DFT results

- Al2In2N5Sc (space group R3m, rhombohedral): GGA-PBEsol conduction-band effective mass 0.20 m₀